DFT results

With r2SCAN+DMFT at 600 K with J = 0.74 eV, we obtain for Nb12CrO10 [No. 123] (j: 0.74, double counting: following, bands: r2scan, kelvin: 600) a smaller of the magnetic-ion shares of the valence and conduction band edge states in DMFT, taken as 0 when no gap exists or a wide band sets it of 0.00 %. Calculations on RuSi2O6 [C2/c] with DFT (r2SCAN) yield a mass density of 4.05 g/cm3, an energy relative to the most stable decomposition products of 149 meV/atom and a cohesive energy Ec of 5.89 eV/atom.